DD-PBE0 on HSE06 geometries run on diamond-cubic Ge in Fd-3m, cubic, Ta on a lattice site, at the measured lattice, charge -1, spin 1, about Td symmetry, nucleus: Ge with 4 Ge at 2.44 to 2.45 Å, 4.03 Å from the atom with the most spin, mean of 12 alike (remark: the isotropic part lacks core polarization) finished: isotropic ⁷³Ge hyperfine coupling a = -12.1 MHz, axial ⁷³Ge hyperfine coupling b (A∥ = a + 2b) = -0.29 MHz